{"formula": "Ba2ZrTiO6", "sg": "P4mm", "case": "+2% biaxial strain in the (001) plane", "xc": "GGA-PBE", "CBM effective mass [m_0]": 0.68}
{"formula": "Pb5STe4", "sg": "I4/mmm", "case": "-1% isotropic strain within the (001) plane", "xc": "GGA-PBEsol", "remark": "doubtful: the gap is so narrow that the bands may be inverted", "CBM effective mass [m_0]": 0.15}
{"formula": "InScAl2Se6", "sg": "Cm", "xc": "LDA", "CBM effective mass [m_0]": 0.56}
{"formula": "Sr4Nb2O9", "sg": "P-3m1", "case": "fixed Ba4Nb2O9 cell", "xc": "SCAN", "CBM effective mass [m_0]": 0.81}
{"formula": "Al4TeSeS2", "sg": "P3m1", "xc": "PBE+D3(BJ)", "CBM effective mass [m_0]": 0.47}
{"formula": "C40 CrSi2", "case": "uniaxially strained by +2.4% along [0001]", "xc": "GGA-PBEsol", "CBM effective mass [m_0]": 0.78, "lab value": "unstrained CrSi2 (C40, P6222): electron mass = 12 m_e (density-of-states)"}
{"formula": "LaZnPO", "sg": "P4/nmm", "case": "+1% biaxial strain in the (100) plane, other dimensions held", "xc": "r²SCAN", "CBM effective mass [m_0]": 0.26}
{"formula": "Pb2ZrGeN4", "sg": "Cm", "case": "-2% isotropic strain within the (100) plane", "xc": "LDA", "CBM effective mass [m_0]": 0.44}
{"formula": "YGaAl2N4", "sg": "Cm", "xc": "GGA-PBEsol", "CBM effective mass [m_0]": 0.24}
{"formula": "BiFe2AlO6", "sg": "R3", "xc": "GGA-PBE", "CBM effective mass [m_0]": 1.72}
{"formula": "SiO2", "sg": "Cc", "case": "uniaxially strained by -1.5% along [100]", "xc": "GGA-PBEsol", "CBM effective mass [m_0]": 0.56, "lab value": "SiO2 (amorphous): electron mass = 0.5 m_e (film, tunnelling effective mass, thermally grown thin oxide, Fowler-Nordheim tunnelling)"}
{"formula": "HfSiC2", "sg": "P6_3mc", "xc": "r²SCAN", "CBM effective mass [m_0]": 0.55}
{"formula": "cubic CsGeCl3", "sg": "Pm-3m", "xc": "MS2", "CBM effective mass [m_0]": 0.18}
{"formula": "BaPbTi2O6", "sg": "I4mm", "xc": "revTPSS", "remark": "doubtful", "CBM effective mass [m_0]": 0.65}
{"formula": "hexagonal BN", "case": "uniaxially strained by +0.8% along [1-100]", "xc": "non-SCC DFTB+LJ (tight binding)", "CBM effective mass [m_0]": 0.58}
{"formula": "In2Ga3Al3N8", "sg": "Pm", "case": "-2% isotropic strain within the (001) plane", "xc": "r²SCAN", "CBM effective mass [m_0]": 0.22}
{"formula": "tetragonal rutile SnO2", "xc": "rSCAN", "CBM effective mass [m_0]": 0.19, "lab value": "electron mass = 0.3 m_e (density-of-states)"}
{"formula": "K3Sb2Cl9", "sg": "P321", "case": "-1.5% biaxial strain in the (0001) plane", "xc": "GGA-PBEsol", "CBM effective mass [m_0]": 0.92}
{"formula": "Pb3STe2", "sg": "I4/mmm", "case": "+0.8% isotropic strain within the (001) plane", "xc": "LDA", "CBM effective mass [m_0]": 0.15}
{"formula": "PbZn5S6", "sg": "P3m1", "xc": "MS2", "CBM effective mass [m_0]": 0.89}
{"formula": "HfTi3O8", "sg": "Cm", "xc": "GFN1-xTB (tight binding)", "remark": "doubtful", "CBM effective mass [m_0]": 2.95}
{"formula": "AlInO3", "sg": "R3c", "case": "+1.6% equibiaxial strain in (0001), other strain components zero", "xc": "GGA-PBEsol", "CBM effective mass [m_0]": 0.27}
{"formula": "Cd2Zn3S4Se", "sg": "R3m", "case": "under 0.5 GPa", "xc": "r²SCAN+rVV10", "CBM effective mass [m_0]": 0.16}
{"formula": "Cd2TeS", "sg": "P-4m2", "xc": "PW91", "CBM effective mass [m_0]": 0.06}
{"formula": "Cs2LaYZn2Te6", "sg": "C2/m", "case": "uniaxially strained by -1% along [001]", "xc": "GGA-PBE", "CBM effective mass [m_0]": 0.35}
{"formula": "SrH4O3", "sg": "Pmc21", "case": "-0.8% biaxial strain in the (100) plane", "xc": "optB88-vdW", "CBM effective mass [m_0]": 0.48}
{"formula": "CsLiCdF4", "sg": "P4/mmm", "case": "fixed CsLiCoF4 cell", "xc": "GGA-PBE", "CBM effective mass [m_0]": 0.56}
{"formula": "TaNb2VO10", "sg": "Pm", "case": "-0.75% uniaxial strain along [100]", "xc": "PBE+D3(BJ)", "remark": "doubtful", "CBM effective mass [m_0]": 1.53}
{"formula": "Al4AsSb3", "sg": "R3m", "xc": "LDA", "CBM effective mass [m_0]": 0.12}
{"formula": "AlSc2Ga3N6", "sg": "P3m1", "xc": "GGA-PBEsol", "CBM effective mass [m_0]": 0.42}
{"formula": "InGa2N3", "sg": "P3m1", "case": "+2% isotropic strain within the (0001) plane", "xc": "GLLB-SC", "CBM effective mass [m_0]": 0.12}
{"formula": "ScSbSeTe2", "case": "sheet", "xc": "GLLB-SC", "CBM effective mass [m_0]": 0.31}